First-principles data

| formula | method | Mn-P distance to the leaving ligand in the reactant [Å] | total Wiberg-Mayer bond order to the leaving ligand | relaxed force constant of the bond that breaks [N/m] | Bader charge on the leaving ligand in the reactant [e] | electronic dissociation energy to unrelaxed fragments [kJ/mol] |
|---|---|---|---|---|---|---|
| gas-phase reaction MnCp(CO)2(PMe3) → MnCp(CO)2 + PMe3 | PBE0-D3(BJ) | 2.187 | 0.64 | 196 | 0.21 | 252 |